Calculated properties

At the r2SCAN+U level, MnV3O6 in P1 shows a bulk elastic modulus of 195 GPa.